Computed values

compound & case & method & remark & result \\
\hline
N(CH$_{3}$)$_{2}$-covered Al/Cu-terminated η2-CuAl(001) surface (axes b < c < a) & 1.23 nm² cell & optB88-vdW//rev-vdW-DF2 & not checked against measurements; the surface itself rearranges & ΔE$_{f}$ per adsorbate at θ = 2.4 nm⁻² (ref. CH$_{4}$(g), NH$_{3}$(g), H$_{2}$(g)) 0.61 eV; ΔE$_{f}$ per adsorbate at θ = 3.2 nm⁻² (ref. CH$_{4}$(g), NH$_{3}$(g), H$_{2}$(g)) 0.70 eV; ΔE$_{f}$ per adsorbate at θ = 4.1 nm⁻² (ref. CH$_{4}$(g), NH$_{3}$(g), H$_{2}$(g)) 0.81 eV; ΔE$_{f}$ per adsorbate at θ = 4.9 nm⁻² (ref. CH$_{4}$(g), NH$_{3}$(g), H$_{2}$(g)) 0.91 eV \\
c-Si & Pt on a lattice site paired with Li at an interstitial site, charge -1, spin 1, about Cs symmetry, nucleus: Si with 4 Si at 2.35 to 2.37 Å, 3.7 Å from the atom with the most spin, mean of 2 alike & HSE06 hybrid DFT & the ground state is unsure; sensitive to the k-mesh; rough, as it's sensitive to the k-mesh; the isotropic part lacks core polarization & ²⁹Si A-tensor principal component of least magnitude -17.5 MHz; intermediate-magnitude principal value of the ²⁹Si hyperfine tensor -18.3 MHz; largest-magnitude principal value of the ²⁹Si hyperfine tensor -24.0 MHz \\
single interstitial Ag atom in a-SiOCN:H with 11% H & charge +1, mean over cells & HSE06 on r²SCAN geometries & not checked against measurements; the glass is a bond-switching model & effective migration barrier over 10 Å, measured from the lowest site 0.96 eV \\
gas-phase dissociative electron attachment e⁻ + TePhCl → TePh + Cl⁻ & - & CCSD(T)//ωB97X-D3(BJ) & not checked against measurements & thermochemical threshold at 0 K -0.96 eV \\